First-principles data

1. SrAl$_{4}$O$_{7}$ (strontium dialuminate) in C2/c: HSE06 calculated smallest direct gap 5.54 eV [measured: SrAl4O7 (C2/c): optical gap = 5.11 eV (powder, doped with 15% Dy3+, combustion synthesis, UV absorption)]
2. Na$_{2}$Mg$_{5}$Al$_{18}$O$_{32}$F$_{2}$ in C2/m: r²SCAN bulk modulus 174 GPa
3. CaEr3Ir7Si7 in P4/nmm: r²SCAN bulk modulus 141 GPa
4. tetragonal copper(I) sulfide: r²SCANh formation enthalpy -0.26 eV atom⁻¹ [measured: Cu2S (orthorhombic): formation enthalpy = -79.5 kJ/mol (298 K)]
5. K$_{8}$HfNb$_{7}$O$_{24}$ in R3m: r²SCAN (remark: the magnetic order is undecided) maximum local magnetic moment 0.08 Bohr magnetons, μ$_{0M}$ 0.02 T, magnitude of the spin polarization at the Fermi level 56 %, E(lowest non-FM order) − E(FM) 1 meV per magnetic atom
6. Bi$_{25}$BO$_{40}$ in P23: r²SCAN, with faces that a learned potential relaxed and DFT didn't E$_{form}$ of a 5 nm particle from MLFF-relaxed slabs not re-relaxed in DFT -1.215 eV atom⁻¹
7. TiTaAl$_{2}$ in P4/mmm: r²SCAN ρ 7.25 g/cm^3, E$_{hull}$ (compound itself excluded from the hull) 32 meV/atom, cohesive energy per atom 5.32 eV atom⁻¹, DOS at the Fermi level 0.53 per eV per atom
8. La$_{3}$Sc$_{5}$O$_{12}$ (001) in Pm: r²SCAN E$_{surf}$ 1.30 J m-2
9. Na$_{3}$AgMo$_{2}$O$_{8}$ in R$\bar{3}$m: the study of doping limits (r²SCAN, against HSE06's band edges) E$_{CBM}$ − E$_{pin}$ for n-type doping 2.50 eV
10. Bi$_{3}$GeVMoO$_{12}$ in P2$_{1}$/m: HSE06 calculated smallest direct gap 3.82 eV
11. HgZnTe2 in I-42d: HSE06 calculated smallest direct gap 0.96 eV, calculated band gap including spin-orbit coupling 0.66 eV, ρ 6.78 g/cm^3, E$_{hull}$ (compound itself excluded from the hull) 4 meV/atom
12. BiCu$_{2}$SbS$_{4}$ (103) in Pmn2$_{1}$: r²SCAN+rVV10 E$_{surf}$ 0.49 J m-2
13. Ti$_{3}$Cu$_{4}$Sn$_{4}$ in I$\bar{4}$2m: r²SCAN magnetic moment per atom 0.00 Bohr magnetons per atom
14. Sc$_{5}$SiSb$_{4}$ in Cmcm: r²SCAN formation enthalpy -1.01 eV atom⁻¹
15. TiTaO4 in I41md, (100) surface: r²SCAN E$_{vac}$ − E$_{VBM}$ 4.30 eV
16. Ta$_{3}$Co$_{3}$GaSiAs (100) in C222$_{1}$, NSP calculation: r²SCAN E$_{surf}$ 2.87 J m-2